Computed values

gaseous Mo((CH3)3CNH)Br3 was studied in ωB97M-V//ωB97X-D3(BJ), where its ground-state spin multiplicity equals 3.